First-principles data

a single gas-phase pair of neutral Al and In atoms (lowest-energy state found, separate α and β spatial orbitals) was studied in scalar-relativistic r²SCAN, where its net number of unpaired spins at a separation of 0.2 Å equals 2, its net number of unpaired spins at a separation of 0.25 Å equals 2, its net number of unpaired spins at a separation of 0.3 Å equals 2, its net number of unpaired spins at a separation of 0.35 Å equals 0.00, its net number of unpaired spins at a separation of 0.4 Å equals 0.00 and its net number of unpaired spins at a separation of 0.45 Å equals 0.00.

Within HSE06 on r²SCAN geometries, an O atom (bonded to 2 In and 1 Ga; to 2 In, 1 Ga and 1 Zn without the defect; 2.78 Å from the defect) at an O vacancy holding one H (charge -1; as H on metal; the missing O was bonded to 1 In, 1 Ga and 1 Zn; nearest metals In at 1.7 Å, Ga at 1.8 Å, Zn at 2.1 Å, Zn at 2.8 Å and Ga at 3.1 Å) in amorphous InGaZnO4 (cooled at 3 K/ps) (remark: such values missed their lab check; a learned potential made the glass; metals trap two of the electrons, and in HSE06 such forms are almost never as stable as charge +1) is found to have a ¹⁷O quadrupolar coupling constant C_Q of 5.18 MHz.

the elementary step SiH2* → SiH* + H* over the silicon-terminated (021) facet of C49-phase TiSi2 (axis convention a < c < b) was studied in harmonic transition-state theory on r²SCAN+rVV10//rev-vdW-DF2 (remark: the same calculation in rev-vdW-DF2 missed its lab check on barriers), where its log10(kf/s⁻¹) at 200 °C equals 10.4, its log10(kf/s⁻¹) at 300 °C equals 10.9, its log10(kf/s⁻¹) at 400 °C equals 11.3 and its log₁₀(k_−1/s⁻¹), reverse step, per site with θ = 1 for each reacting adsorbate, T = 300 °C equals 6.1.

Within HSE06, substitutional Ir on the Zr site in zircon-type ZrSiO4 is found to have a shortest Ir–O bond length, q = -1 of 2.01 Å, an Ir dopant offset from the lattice site at q = -1 of 0.48 Å, a shortest Ir–O bond length, q = -2 of 2.09 Å, an Ir dopant offset from the lattice site at q = -2 of 0.46 Å, a shortest Ir–O bond length, q = -3 of 2.07 Å and an Ir dopant offset from the lattice site at q = -3 of 0.73 Å.